Simulation summary

GaTaW$_{2}$ (P4/mmm, tetragonal), constrained to the TaV$_{2}$Ga lattice / PBEsol / in-plane ρλ product 12.86 10⁻¹⁶ Ω m² / ρλ figure of merit for c-axis transport 6.123 10⁻¹⁶ Ω m²